monoclinic ZrO2 (P2_1/c), nearest-neighbor Sr_Zr–Ge_Zr pair, charge -1, spin 1/2, about C1 symmetry, nucleus: Zr with 7 O at 2.00 to 2.36 Å, 2.15 Å from the atom with the most spin | HSE06 hybrid DFT (remark: this charge is never the stable one; the isotropic part is numerically unsure by about 3 MHz; the isotropic part lacks core polarization) | ⁹¹Zr isotropic hyperfine coupling constant 13.0 MHz